DFT results

SevenNet-0 (machine-learned potential) predicts that Ga2Co2Sr in I4/mmm, No. 139 has a formation energy per atom of -0.23 eV/atom.

DFT-r2SCAN predicts that ErTeF in P4/nmm, No. 129 has a formation energy per atom of -2.63 eV/atom.